HISS run on beta-Ga2O3 in C2/m, Mo on Ga's site, on the Ga site with 6 O neighbours at a mean 2.00 Å, net spin 0 μB at charge +3 and 1 μB at charge +2, in a metastable form at charge +3 (remark: the host also self-traps holes; such barriers missed their lab check, and real ones can be far lower) finished: classical h⁺ capture barrier (CCD curve crossing, q_initial = +2) = 0.01 eV, Marcus-theory energy barrier to hole capture, initial charge +2 = 0.01 eV
HSE06 run on gallium nitride (GaN), boron-iron pair (B_Ga–Fe_Ga), M_tot = 5 μ_B at q = 0, M_tot = 4 μ_B at q = -1 (remark: such barriers missed their lab check, and real ones can be far lower) finished: classical electron trapping barrier from configuration-coordinate potential energy curves, defect charge 0 before capture = 0.01 eV, Marcus barrier for conduction-band electron capture by the 0 charge state = 0.00 eV, classical h⁺ capture barrier (CCD curve crossing, q_initial = -1) = 1.91 eV, Marcus-theory energy barrier to hole capture, initial charge -1 = 1.83 eV